Task: estimate the DFT-r2SCAN result for α-In2Se3-like monolayer In2S3 (biaxial strain: +2%, polarization reversal: uniform, lattice: fixed) (remark: not checked against measurements).
Answer: switching barrier 74.84 meV per 5-atom cell